When antimony sulfide (Sb₂S₃) [P2₁/c] is calculated with r2SCAN+rVV10, the bulk over shear modulus is 1.41, the longitudinal sound speed is 3.00 km/s, the transverse sound speed is 1.81 km/s, the mean sound speed is 2.00 km/s, the Debye temperature is 201 K and the minimum lattice thermal conductivity is 0.42 W/(m K). In experiments on Sb2S3 (orthorhombic, Pnma), the Debye temperature is 310 K.

When Cs₂Ge₃Br₈ [C2/m] is calculated with r2SCAN+rVV10, the mean Bader charge (Cs) is 0.85 e, the mean Bader charge (Ge) is 1.02 e and the mean Bader charge (Br) is -0.60 e.

When LaCu8Zn4 [I4/mmm] is calculated with r²SCAN, the mean Bader basin volume (La) is 20.6 Å³, the mean Bader basin volume (Cu) is 13.9 Å³ and the mean Bader basin volume (Zn) is 13.1 Å³.

We ran r²SCAN on V3Ni2Ir3 [Immm] and found that its formation energy is -0.40 eV/atom.

We ran r²SCAN on Zr4NbNi5Sn5 [R3m] and found that its states at the Fermi level per eV per atom of its element (Zr 4d) is 0.23, its states at the Fermi level per eV per atom of its element (Nb 4d) is 1.27, its states at the Fermi level per eV per atom of its element (Ni 3d) is 0.27, its states at the Fermi level per eV per atom of its element (Sn 5s) is 0.004 and its states at the Fermi level per eV per atom of its element (Sn 5p) is 0.10.

When La2RhSi2 [C2/m] is calculated with r²SCAN, the volume is 23.0 Å³/atom.

When SrGa₅ [I4/mmm] is calculated with r²SCAN, the width of hyperbolic range is 0.47 eV and the mean interband ε2 from 800 to 2500 nm is 30.

We ran HSE06 on Sc5TaN6 [C2/m] and found that its theoretical band gap is 0.00 eV.

When La6SnP2Te3 [C2/m] is calculated with r2SCAN+rVV10, the mean interband ε2 from 800 to 2500 nm is 6.2.

When C₂₀H₂₆N₄O₆ [P1̄] is calculated with r2SCAN+rVV10, the nearest neighbours (H–N) is 1.02 Å, the nearest neighbours (C–H) is 1.08 Å, the nearest neighbours (C–O) is 1.23 Å and the nearest neighbours (C–C) is 1.39 Å.

When Fe₃Rh₂ [I4/mmm] is calculated with r²SCAN, the interband ε2 (3 eV) is 21 and the interband ε2 (5 eV) is 7.0.

We ran r²SCAN on Mg2Ga4Ge [I4/mmm] and found that its absorption of a small sphere in water (400 to 700 nm) is 7.2 μm²/μm³ and its absorption of a small sphere in water (700 to 1350 nm) is 2.6 μm²/μm³.

When Y₂MgCoO₆ [P2₁/c] is calculated with r2SCAN+U, the volume is 10.7 Å³/atom.

We ran r²SCAN on NiPtCu [I4mm] and found that its unscreened plasma energy of free electrons is 6.23 eV, its least unscreened plasma energy over polarisations is 5.98 eV, its plasmonic quality −ε1/ε2 at 633 nm is 0.55, its sunlight absorbed by an opaque piece is 29 %, its daylight through a 10 nm film is 22 % and its width of hyperbolic range is 0.00 eV.

When strontium stannate (SrSnO₃) [Imma] is calculated with r2SCAN shifted to the HSE06 gap, the onset of direct absorption at 1 per μm is 4.04 eV, the theoretical onset above band gap is 0.56 eV, the onset of direct absorption at 10 per μm is 4.56 eV, the direct absorption at 589 nm is 0.00 per μm and the efficiency of an ideal solar cell 0.5 μm thick by direct absorption is 0.0 %.

When Ba2LaWO6 [P21/c] is calculated with r2SCAN+U, the energy above hull is 32 meV/atom and the density is 7.17 g/cm³.

We ran r2SCAN+rVV10 on Na4Y3PuSe8 [R-3m] and found that its sizes of spin moments (with spin-orbit coupling, Pu) is 4.62 μB.

We ran r²SCAN on Ca₂MgCu₂ [Immm] and found that its formation energy is -0.10 eV/atom.

We ran r²SCAN on ScHfN [P3m1] and found that its field gradient Vzz (Sc) is -1.58 ×10²¹ V/m², its field gradient's asymmetry (Sc) is 0.00, its quadrupole coupling size (Sc) is 8.43 MHz, its highest NQR line (Sc) is 1.81 MHz, its field gradient Vzz (Hf) is 9.48 ×10²¹ V/m² and its field gradient's asymmetry (Hf) is 0.00.

When C₁₆H₂₄B₂P₂ [P1̄] is calculated with r2SCAN+rVV10, the distance to the next valence band is 0.16 eV.

When LaCeHgO2 [I4mm] is calculated with r²SCAN, the electrons per atom (filled shells, La 5d) is 1.6, the band centre from the Fermi level (filled shells, La 5d) is -3.98 eV, the electrons per atom (filled shells, La 4f) is 0.2, the band centre from the Fermi level (filled shells, La 4f) is -3.66 eV, the electrons per atom (filled shells, Ce 5d) is 1.6 and the band centre from the Fermi level (filled shells, Ce 5d) is -4.20 eV.

We ran HSE06 on C₈H₆ClI [P1] and found that its theoretical least direct gap is 3.61 eV, its theoretical band gap with spin-orbit coupling is 3.58 eV and its theoretical least direct gap with spin-orbit coupling is 3.59 eV.

When Sc₅Pd₄Si₆ [Immm] is calculated with r²SCAN, the states at the Fermi level is 0.30 per eV per atom.

When RbGd(NH₂)₄ [C2/c] is calculated with r²SCAN, the hole mass (at 18° from c) is 5.2 m_e, the hole mass (at 18° from the normal to the bc plane) is 8.4 m_e and the hole mass (along b) is 9.6 m_e.